ZrSe<sub>2</sub> (P6<sub>3</sub>mc, no. 186) (300 K) was studied in r2SCAN+rVV10, where its phonon frequency below which 50% of the heat is carried for a grain size of 100 nm equals 64 cm^-1 and its phonon frequency below which 90% of the heat is carried for a grain size of 100 nm equals 140 cm^-1.
Within r2SCAN with spin–orbit coupling, FePt<sub>2</sub> (Cmcm, no. 63) is found to have a magnetocrystalline anisotropy constant of 2.07 MJ/m³, an anisotropy energy E<sub>ani</sub> of 0.56 meV per magnetic atom, a magnetocrystalline anisotropy field μ₀H_A of 4.9 T, a magnetic hardness parameter κ of 1.51 and a theoretical maximum energy product of 226 kJ/m³.
Within HSE06 with spin–orbit coupling, Sr<sub>2</sub>CaPN (P4/mmm, no. 123) is found to have a S (undoped, τ ∝ 1/DOS, 600 K) of -735 μV/K and a S (undoped, τ ∝ 1/DOS, 900 K) of -504 μV/K.
Within DFT-r2SCAN, SrPtZnGe<sub>2</sub> (I-4m2, no. 119) is found to have an asymmetry parameter η of the Ge EFG tensor of 0.14.
A beryllium atom occupying a boron lattice site in Ba<sub>3</sub>(BO<sub>3</sub>)P (P6<sub>3</sub>/mmc, no. 194) (optimal growth conditions for forming the defect) was studied in r2SCAN with HSE06 band edges, where its defect formation energy at mid-gap equals 0.15 eV.
ordered Sr<sub>3</sub>In<sub>0.5</sub>Al<sub>0.5</sub> (I4/mmm, no. 139) was studied in DFT-r2SCAN, where its density of states at the Fermi level equals 0.42 per eV per atom and its bare Sommerfeld coefficient equals 3.92 mJ/(mol K²).
Within r2SCAN with spin–orbit coupling, ScMn<sub>2</sub>Pd<sub>8</sub> (C2/m, no. 12) is found to have a magnetocrystalline anisotropy constant of 0.082 MJ/m³ and an anisotropy energy E<sub>ani</sub> of 0.043 meV per magnetic atom.
A nitrogen atom occupying an oxygen lattice site in La<sub>2</sub>O<sub>2</sub>Se (P-3m1, no. 164) (optimal growth conditions for forming the defect) was studied in r2SCAN with HSE06 band edges, where its defect formation energy at mid-gap equals 0.45 eV.
Fe4CoRh (C2/m) was studied in r2SCAN with spin–orbit coupling, where its magnetocrystalline anisotropy constant equals 0.033 MJ/m³ and its anisotropy energy E<sub>ani</sub> equals 0.0031 meV per magnetic atom.
Within r2SCAN+U, SrNi2F8 (C2) is found to have a square root of the a-axis mean-square displacement of Sr at 298 K of 0.087 Å, a r.m.s. amplitude of vibration of strontium parallel to the b axis at 298 K of 0.110 Å, a 298 K rms displacement ⟨u_c²⟩^(1/2) of strontium atoms of 0.109 Å, a square root of the a-axis mean-square displacement of Ni at 298 K of 0.083 Å, a r.m.s. amplitude of vibration of nickel parallel to the b axis at 298 K of 0.080 Å and a 298 K rms displacement ⟨u_c²⟩^(1/2) of nickel atoms of 0.075 Å.
Pd<sub>3</sub>Au<sub>2</sub>Al<sub>4</sub> (C2/m, no. 12) was studied in DFT-r2SCAN, where its electric field gradient (EFG) V<sub>zz</sub> at gold nuclei equals -1.96 ×10²¹ V/m², its asymmetry parameter η of the Au EFG tensor equals 0.20, its Au quadrupolar coupling magnitude equals 25.9 MHz and its highest ν<sub>NQR</sub>(Au) equals 13.0 MHz.
Within r2SCAN+rVV10 shifted to the HSE06 gap, CsVS<sub>3</sub> (P-1, no. 2) is found to have a static refractive index n(0) of 2.57, an ion-clamped dielectric constant of 6.71, an index of refraction at 589 nm of 2.68, a long-wavelength refractive-index anisotropy of 0.683, a 589 nm birefringence of 0.634 and a photon energy hν at the 1 per micron onset of direct absorption of 1.63 eV.
Within DFT-r2SCAN, Sr<sub>2</sub>AuSi (P2<sub>1</sub>/m, no. 11) is found to have an electric field gradient (EFG) V<sub>zz</sub> at gold nuclei of -43.9 ×10²¹ V/m², an asymmetry parameter η of the Au EFG tensor of 0.99, an Au quadrupolar coupling magnitude of 580 MHz and a highest ν<sub>NQR</sub>(Au) of 335 MHz.
Cr<sub>2</sub>NiIr<sub>2</sub> (C2/m, no. 12) was studied in DFT-r2SCAN, where its electric field gradient (EFG) V<sub>zz</sub> at iridium nuclei equals -3.92 ×10²¹ V/m², its asymmetry parameter η of the Ir EFG tensor equals 0.82, its Ir quadrupolar coupling magnitude equals 77.3 MHz and its highest ν<sub>NQR</sub>(Ir) equals 42.8 MHz.
Within DFT-r2SCAN, CaAuZnGa2 (Imm2) is found to have an Au quadrupolar coupling magnitude of 164 MHz and a highest ν<sub>NQR</sub>(Au) of 89.7 MHz.
Within r2SCAN with spin–orbit coupling, holes in Ga4Se3S (P63mc) is found to have a Seebeck coefficient at room temperature and a carrier concentration of 1e+19 cm⁻³ of 262 μV/K and a Seebeck coefficient at room temperature and a carrier concentration of 1e+21 cm⁻³ of 20 μV/K.
Ac<sub>2</sub>AuO<sub>2</sub> (I4/mmm, no. 139) was studied in DFT-r2SCAN, where its electric field gradient (EFG) V<sub>zz</sub> at gold nuclei equals 30.5 ×10²¹ V/m², its asymmetry parameter η of the Au EFG tensor equals 0.00, its Au quadrupolar coupling magnitude equals 403 MHz and its highest ν<sub>NQR</sub>(Au) equals 202 MHz.
Rb<sub>2</sub>Se<sub>2</sub> (P-62m, no. 189) was studied in r2SCAN+rVV10 and r2SCAN, where its electron polaron effective mass equals 0.93 m₀.
A neutral Si vacancy in Cu5Si2S7 (Cc) (site 4a at 0.14 0.17 0.71, Si-rich) was studied in DFT-r2SCAN, where its energy of formation with atoms fixed at their unrelaxed positions equals 4.33 eV.
Cu<sub>2</sub>MnO<sub>4</sub> (I4<sub>1</sub>/amd, no. 141) was studied in r2SCAN with spin–orbit coupling, where its Mn orbital moment for magnetization along the c axis equals -0.006 Bohr magnetons, its O orbital moment for magnetization along the c axis equals -0.002 Bohr magnetons, its orbital moment μ<sub>L</sub> of Mn for spins parallel to the a axis equals -0.012 Bohr magnetons and its orbital moment μ<sub>L</sub> of O for spins parallel to the a axis equals -0.002 Bohr magnetons.
Within evGW0, rutile TiO<sub>2</sub> (P4<sub>2</sub>/mnm, no. 136) (structure relaxed at the r²SCAN level) is found to have a computed min. direct gap of 3.57 eV. As measured, it has a smallest direct gap of 3.2 eV (rutile).
Within DFT-r2SCAN, CsCr<sub>4</sub>VSe<sub>8</sub> (P-1, no. 2) is found to have a depth of the other spin channel's band edge below the valence band maximum of 0.37 eV and an energy of the other spin channel's band edge above the conduction band minimum of 0.62 eV.
Within r2SCAN shifted to the HSE06 gap, Ba<sub>2</sub>ZnF<sub>8</sub> (C2/m, no. 12) is found to have a linear absorption coefficient (direct transitions, 589 nm) of 7.4 per μm.
FeAsP (P2<sub>1</sub>/c, no. 14) was studied in GW (G0W0 from r2SCAN), where its computed bandgap energy equals 0.62 eV.
Si on Al's site in AgCd2AlO4 (I-42m) (in equilibrium with the phases into which the crystal would decompose) was studied in r2SCAN with HSE06 band edges (remark: further charges may be stable; Its formation energy is below zero at every Fermi level, so either the crystal takes up this defect in bulk, or a competing phase that would limit it isn't listed), where its defect formation energy at mid-gap equals -0.79 eV.
Li<sub>4</sub>TaVO<sub>6</sub> (C2, no. 5) was studied in r2SCAN with spin–orbit coupling, where its magnetocrystalline anisotropy constant equals 0.017 MJ/m³ and its anisotropy energy E<sub>ani</sub> equals 0.011 meV per magnetic atom.
Al<sub>2</sub>Te<sub>2</sub>Se (Imm2, no. 44) was studied in r2SCAN+rVV10 and r2SCAN, where its m<sub>pol</sub> (holes) equals 1.3 m₀.
Within r2SCAN with HSE06 band edges, V on Mg's site in MgCd7O8 (P3m1) (in the growth that favours it most) (remark: further charges may be stable; Its formation energy is below zero at every Fermi level, so either the crystal takes up this defect in bulk, or a competing phase that would limit it isn't listed) is found to have a ΔE<sub>f</sub>(q = +3) with the Fermi energy at the VBM of -5.55 eV.
Within HSE06 with spin–orbit coupling, positive charge carriers (holes) in SrBiSbO<sub>6</sub> (P-31c, no. 163) (remark: The holes are so heavy that they may hop rather than move in bands, which the calculation assumes) is found to have a Seebeck coefficient at 900 K and a carrier concentration of 1e+18 cm⁻³ of 884 μV/K, a Seebeck coefficient at 900 K and a carrier concentration of 1e+19 cm⁻³ of 686 μV/K, a Seebeck coefficient at 900 K and a carrier concentration of 1e+20 cm⁻³ of 487 μV/K and a Seebeck coefficient at 900 K and a carrier concentration of 1e+21 cm⁻³ of 289 μV/K.
Within r2SCAN+rVV10 with HSE06 band edges, single-layer Bi<sub>2</sub>Te<sub>3</sub> on a Co(0001) electrode (remark: this method failed a lab check: a barrier's change between two contacts, against spectra) is found to have a barrier height Φ<sub>Bn</sub> of -1.013 eV and a barrier height Φ<sub>Bp</sub> of 1.451 eV.
Within r2SCAN+rVV10, MgHgTe2 (P-4m2) is found to have a 298 K rms displacement ⟨u_c²⟩^(1/2) of magnesium atoms of 0.151 Å, an rms displacement of Mg perpendicular to c at 298 K of 0.154 Å, a 298 K rms displacement ⟨u_c²⟩^(1/2) of mercury atoms of 0.206 Å, an rms displacement of Hg perpendicular to c at 298 K of 0.185 Å, a 298 K rms displacement ⟨u_c²⟩^(1/2) of tellurium atoms of 0.141 Å and an rms displacement of Te perpendicular to c at 298 K of 0.145 Å.
Within DFT-r2SCAN, the 193Ir Mössbauer spectrum of Sc2IrAl8 (P4/mmm) is found to have a quadrupole splitting ΔE<sub>Q</sub> of Ir of 0.97 mm/s, an electric field gradient (EFG) V<sub>zz</sub> at iridium nuclei of 6.30 ×10²¹ V/m² and an asymmetry parameter η of the Ir EFG tensor of 0.00.